AlScZnO4 [Imma] (600 K) was studied in DFT (r2SCAN), where its median free path (heat carriers) equals 33 nm, its median speed (heat carriers) equals 4.1 km/s and its median lifetime (heat carriers) equals 7.3 ps.